non-crystalline InGaZnO4, Ga atom (neighbours O at 1.89, 1.90, 1.95, 2.02 and 2.03 Å; nearest metal Zn at 2.86 Å; 3.19 Å from the defect) at interstitial H (charge +1; as a hydroxyl; nearest metals Ga at 2.6 Å, In at 2.6 Å, Zn at 2.6 Å, Zn at 2.9 Å and Ga at 3.2 Å)
functional: LAK ΔSCF on r2SCAN geometries
remark: not checked against measurements; a learned potential made the glass; includes a lasting rearrangement of the glass; without the cell's charged background, about 0.2 eV higher per unit of positive charge
core-electron binding energy shift ΔCEBE of Ga 2p from the Ga mean in the defect-free film: -0.07 eV